DFT results

Calculations on substitutional Re (ReSi) in diamond cubic Si (spin state with total moment 2 μB for defect charge +1 and 1 μB for defect charge 0) with DFT-HSE06 (remark: such barriers missed their lab check, and real ones can be far lower) yield a classical barrier for hole capture at charge state 0 (configuration-coordinate diagram) of 0.00 eV and a non-radiative hole-capture barrier by Marcus theory, starting from charge state 0 of 0.00 eV.
Calculations on an In atom (bonded to 6 O; 3.20 Å from the defect) at interstitial H (charge -1; as H on metal; nearest metals Zn at 1.9 Å, In at 1.9 Å, In at 2.1 Å, In at 3.2 Å and In at 3.3 Å) in amorphous In-Ga-Zn oxide (In:Ga:Zn = 2:2:1) with LAK on r²SCAN geometries (remark: such values missed their lab check, which had only other elements; a learned potential made the glass; usually not the lowest form at this charge) yield an indium-115 quadrupolar coupling C_Q of -114 MHz.
With DFT-r2SCAN, we obtain for Ge segregant at the coincidence interface between Cu(111) and β-Si$_3$N$_4$(0001) (substituting at the most open Cu lattice site, areal density one solute per 0.50 nm², 9:1 cell matching, rotation angle 0°, Si$_3$N$_4$ in-plane strains of -0.3% and -0.3%) (remark: not checked against measurements; an idealized interface, with no sites tried inside the Si3N4) a solute segregation energy, referenced to a substitutional site in bulk Cu (negative values favour segregation) of -0.30 eV.
With DFT-HSE06, we obtain for free-standing 1T-SnSe$_2$ monolayer with Mg at the Sn site (remark: such sites, shapes and spins missed their lab check) a Bader charge of the Mg atom in charge state -2 of 1.66 e.
With HSE06 on r²SCAN+rVV10 geometries, we obtain for a free-standing (100) film of 6 cation layers cut from non-polar orthorhombic (Pbcn) HfO2 (indexed on a 4.9 × 5.7 × 5.2 Å cell, at +3% biaxial strain, bare) (remark: not checked against measurements; the k-mesh can miss a band edge) a bulk-referenced electron affinity (average of the two surfaces) of 2.82 eV.
Calculations on the reaction Si-CH3 + HCl → Si-Cl + CH4 of one molecule with one Si-CH3 bond in methylated silica glass (SiCOH) with equal numbers of methyl groups and Si atoms (simulation cell Si$_{22}$C$_{22}$O$_{33}$H$_{66}$) (at the top of the barrier for cleaving one typical 1.84 Å bond between the attacked Si center with 3 O and 1 C ligands and a leaving C connected to 3 H and 1 Si at 109, 112 and 112 degrees to that bond) with r²SCAN+rVV10 (remark: the glass is a bond-switching model) yield an imaginary vibrational frequency with the remaining glass atoms frozen of 218 cm⁻¹, a leaving-group distance d(Si–C_lg) at the attacked Si of 2.25 Å, a Si–Cl distance (attacked atom to the molecule's Cl) of 2.72 Å, a d(Cl_molecule–H_transferred) of 1.89 Å and an interatomic distance between the departing C and the migrating H of 1.19 Å.
With PBEsol on rescaled r²SCAN geometries (VASP), we obtain for interstitial Au atom at a coherent twin interface on the (111) plane of Ge (Fd-3m, no. 227) (q = +1) (remark: not checked against measurements; the reference site may not be converged) a defect–fault interaction energy at the energetically preferred fault site, negative if attractive of -0.108 eV.
Calculations on the etch step (*O)3Si(OH) + HCl(g) → (*O)2SiCl(OH) + *OH (HCl breaking the Si-O back bond) on amorphous SiO$_2$ terminated with free OH groups at 1.4 per nm² (reacting Si initially has O nearest neighbors at 1.62, 1.64, 1.64 and 1.66 Å and loses its bond to the one at 1.66 Å, 1.45 nm² cell) with r²SCAN+rVV10 (remark: not checked against measurements; one patch of a glass that a learned potential made; one site of one small amorphous model; other bonds change too; the surface is metastable, as it has a lower form) yield an energy of the product state with respect to the non-interacting reactants of -1.52 eV.